Simulation summary

When HfAl2Ru3 (space group P-3m1) is calculated with GGA-PBEsol, the calculated VBM–CBM gap is 0.0 eV.